First-principles data

[r2SCAN] Ti4NbMn (#12): L* (CIELAB colour) = 80, CIELAB a* = 0.00, colour coordinate b* = -1, CIELAB chroma = 1
[r2SCAN] Ti2Ni2SnSb (#122): L* (CIELAB colour) = 76, CIELAB a* = 1, colour coordinate b* = 0.00, CIELAB chroma = 1
[r2SCAN] Fe4Ni5 (#139): L* (CIELAB colour) = 83, CIELAB a* = -1, colour coordinate b* = -2, CIELAB chroma = 2
[r2SCAN] CaGaGe3 (#11): L* (CIELAB colour) = 74, CIELAB a* = 0.00, colour coordinate b* = -2, CIELAB chroma = 2